We ran r2SCAN+rVV10 on C12H8ClNO5S (P-1) and found that its V$_{zz}$ at the N nucleus is -2.39 ×10²¹ V/m², its N quadrupolar asymmetry parameter η$_Q$ is 0.05, its modulus of the nitrogen nuclear quadrupole coupling e²Qq/h is 1.18 MHz, its highest N NQR frequency is 0.903 MHz, its V$_{zz}$ at the S nucleus is 7.58 ×10²¹ V/m² and its S quadrupolar asymmetry parameter η$_Q$ is 0.07.